Computed values

An O atom (neighbours Zn at 1.86 Å (which has 4 O), In at 2.17 Å (6 O), Ga at 2.21 Å (5 O), In at 2.21 Å (5 O); 2.59 Å from the defect) at an O vacancy (charge +1; the missing O was bonded to 2 In and 2 Zn; nearest metals In at 1.8 Å, In at 2.1 Å, Zn at 2.2 Å, Zn at 2.3 Å and Ga at 3.4 Å) in low-density amorphous InGaZnO₄ (5.24 g/cm³) was studied in r²SCAN (remark: a learned potential made the glass; this form is never the stable one in HSE06), where its net s spin on the atom (in its PAW sphere) equals 0.004 electrons and its net p spin on the atom (in its PAW sphere) equals 0.041 electrons.